Within MACE-MPA-0 (machine-learned potential), SrMgCuZn [R3m, rhombohedral] is found to have a G_VRH of 15.32 GPa, a Hill-averaged Young's modulus of 39.39 GPa, an elastic stiffness c11 of 64.33 GPa, an elastic stiffness c12 of 33.16 GPa, an elastic stiffness c13 of 13.64 GPa and an elastic stiffness c33 of 40.71 GPa.